DFT results

Crystal; Symmetry; Case; Functional; Remark; Result
La4FeGa3O12; P-1; at 300 K; r²SCAN+U; -; "lattice thermal conductivity (a) 4.9 W/(m K); lattice thermal conductivity (b) 4.4 W/(m K); lattice thermal conductivity (c) 4.0 W/(m K)"
SrB2S4; P2_1/c; at 300 K; DFT (r2SCAN); -; "lattice thermal conductivity (a) 1.8 W/(m K); lattice thermal conductivity (b) 2.1 W/(m K); lattice thermal conductivity (c) 2.9 W/(m K)"
LaYO2(O2); Cm; at 600 K; DFT (r2SCAN); -; "lattice thermal conductivity (a) 4.4 W/(m K); lattice thermal conductivity (b) 4.4 W/(m K); lattice thermal conductivity (c) 3.4 W/(m K)"
BaYCuCoO5; P4mm; at 600 K; r²SCAN+U; -; "lattice thermal conductivity 2.6 W/(m K); isotopically pure lattice thermal conductivity 2.6 W/(m K); lattice thermal conductivity in 100 nm grains 2.2 W/(m K); lattice thermal diffusivity 0.83 mm²/s; isochoric heat capacity 3.11 MJ/(m³ K); heat capacity weighted anharmonic linewidth percent of frequency 6.4"
ordered ZnTe0.5Se0.5; P-4m2; at 300 K; r²SCAN+rVV10; -; "lattice thermal conductivity (a) 13 W/(m K); lattice thermal conductivity (b) 13 W/(m K); lattice thermal conductivity (c) 12 W/(m K)"
GaAl3N4; P-43m; at 600 K; DFT (r2SCAN); -; "lattice thermal conductivity 50 W/(m K); isotopically pure lattice thermal conductivity 50 W/(m K); lattice thermal conductivity in 100 nm grains 27 W/(m K); lattice thermal diffusivity 15 mm²/s; isochoric heat capacity 3.40 MJ/(m³ K); heat capacity weighted anharmonic linewidth percent of frequency 0.64"
Zr5Te4; I4/m; at 600 K; DFT (r2SCAN); "metallic, and in good metals electrons carry most of the heat; by r2SCAN, their part is 8.9 W/(m K) at 300 K; the lattice part leaves out scattering by electrons, so may be too high"; "lattice thermal conductivity 2.5 W/(m K); isotopically pure lattice thermal conductivity 2.5 W/(m K); lattice thermal conductivity in 100 nm grains 1.9 W/(m K); lattice thermal diffusivity 1.5 mm²/s; isochoric heat capacity 1.61 MJ/(m³ K); heat capacity weighted anharmonic linewidth percent of frequency 1.5"
MnIn2SnO6; R3; at 600 K; r²SCAN+U; -; "lattice thermal conductivity (a) 4.6 W/(m K); lattice thermal conductivity (b) 4.6 W/(m K); lattice thermal conductivity (c) 4.5 W/(m K)"
wolframite-type GaTaO4; P2/c; at 600 K; DFT (r2SCAN); -; "lattice thermal conductivity 4.7 W/(m K); isotopically pure lattice thermal conductivity 4.7 W/(m K); lattice thermal conductivity in 100 nm grains 3.8 W/(m K); lattice thermal diffusivity 1.3 mm²/s; isochoric heat capacity 3.58 MJ/(m³ K); heat capacity weighted anharmonic linewidth percent of frequency 4.3"
Ba3HfZr2O9; P-3m1; at 600 K; DFT (r2SCAN); -; "lattice thermal conductivity (a) 2.6 W/(m K); lattice thermal conductivity (b) 2.6 W/(m K); lattice thermal conductivity (c) 2.3 W/(m K)"
Mg2ScCr3S8; R-3m; at 300 K; DFT (r2SCAN); -; "lattice thermal conductivity 15 W/(m K); isotopically pure lattice thermal conductivity 15 W/(m K); lattice thermal conductivity in 100 nm grains 6.9 W/(m K); lattice thermal diffusivity 8.1 mm²/s; isochoric heat capacity 1.87 MJ/(m³ K); heat capacity weighted anharmonic linewidth percent of frequency 0.66"
Zr2RuPtBi2; I-42d; at 300 K; DFT (r2SCAN); -; "lattice thermal conductivity (a) 8.5 W/(m K); lattice thermal conductivity (b) 8.5 W/(m K); lattice thermal conductivity (c) 8.0 W/(m K)"
marcasite-type OsSb2; -; at 600 K; DFT (r2SCAN); -; "lattice thermal conductivity (a) 12 W/(m K); lattice thermal conductivity (b) 13 W/(m K); lattice thermal conductivity (c) 11 W/(m K)"
ordered Hg0.5Cd0.5S; I-42d; at 300 K; r²SCAN+rVV10; -; "lattice thermal conductivity 0.67 W/(m K); isotopically pure lattice thermal conductivity 0.67 W/(m K); lattice thermal conductivity in 100 nm grains 0.60 W/(m K); lattice thermal diffusivity 0.44 mm²/s; isochoric heat capacity 1.53 MJ/(m³ K); heat capacity weighted anharmonic linewidth percent of frequency 5.6"
Cs2Gd6N2Te7; C2/m; at 300 K; r²SCAN+rVV10; -; "lattice thermal conductivity (a) 0.56 W/(m K); lattice thermal conductivity (b) 1.9 W/(m K); lattice thermal conductivity (c) 0.63 W/(m K)"
Cs2Ag2ZrTe4; C222; at 300 K; r²SCAN+rVV10; -; "lattice thermal conductivity 0.68 W/(m K); isotopically pure lattice thermal conductivity 0.68 W/(m K); lattice thermal conductivity in 100 nm grains 0.52 W/(m K); lattice thermal diffusivity 0.60 mm²/s; isochoric heat capacity 1.12 MJ/(m³ K); heat capacity weighted anharmonic linewidth percent of frequency 2.9"
OsSbS; P2_1/c; at 300 K; DFT (r2SCAN); -; "lattice thermal conductivity 28 W/(m K); isotopically pure lattice thermal conductivity 29 W/(m K); lattice thermal conductivity in 100 nm grains 13 W/(m K); lattice thermal diffusivity 14 mm²/s; isochoric heat capacity 1.99 MJ/(m³ K); heat capacity weighted anharmonic linewidth percent of frequency 0.30"
ordered Ga1.5Al0.5O3; P-1; at 300 K; DFT (r2SCAN); -; "lattice thermal conductivity (a) 17 W/(m K); lattice thermal conductivity (b) 14 W/(m K); lattice thermal conductivity (c) 17 W/(m K)"
CaMnSi2O6; C2/c; at 300 K; r²SCAN+U; -; "lattice thermal conductivity (a) 4.5 W/(m K); lattice thermal conductivity (b) 4.0 W/(m K); lattice thermal conductivity (c) 7.7 W/(m K)"
half-Heusler TiCoAs; -; at 300 K; DFT (r2SCAN); -; "lattice thermal conductivity 35 W/(m K); isotopically pure lattice thermal conductivity 36 W/(m K); lattice thermal conductivity in 100 nm grains 22 W/(m K); lattice thermal diffusivity 14 mm²/s; isochoric heat capacity 2.58 MJ/(m³ K); heat capacity weighted anharmonic linewidth percent of frequency 0.25"
orthoferrite SmFeO3; -; at 300 K; r²SCAN+U; -; "lattice thermal conductivity (a) 5.6 W/(m K); lattice thermal conductivity (b) 6.6 W/(m K); lattice thermal conductivity (c) 6.3 W/(m K)"
bcc Fe; Im-3m; at 600 K; DFT (r2SCAN); "metallic, and in good metals electrons carry most of the heat; by PBEsol, their part is 120 W/(m K) at 300 K; the lattice part leaves out scattering by electrons, so may be too high"; "lattice thermal conductivity 47 W/(m K); isotopically pure lattice thermal conductivity 48 W/(m K); lattice thermal conductivity in 100 nm grains 37 W/(m K); lattice thermal diffusivity 14 mm²/s; isochoric heat capacity 3.44 MJ/(m³ K); heat capacity weighted anharmonic linewidth percent of frequency 0.64"
BaCoOsO6; P312; at 300 K; r²SCAN+U; -; "lattice thermal conductivity (a) 6.5 W/(m K); lattice thermal conductivity (b) 6.5 W/(m K); lattice thermal conductivity (c) 3.3 W/(m K)"
PdAu2F8; P21/c; at 600 K; DFT (r2SCAN); -; "lattice thermal conductivity (a) 0.53 W/(m K); lattice thermal conductivity (b) 1.3 W/(m K); lattice thermal conductivity (c) 1.1 W/(m K)"